Calculated properties

Calculations on adsorbed CH3O on Me-amd-precovered (2.5 nm⁻²) Ir(111) (1.61 nm² cell, Me-amd: N,N'-dimethylacetamidinate) with RPBE//rev-vdW-DF2 (remark: the same calculation in rev-vdW-DF2 missed its lab check on clean surfaces; the clean surface's cell may differ in width) yield a change in adsorption energy relative to the clean surface (positive = weaker binding) of 0.10 eV.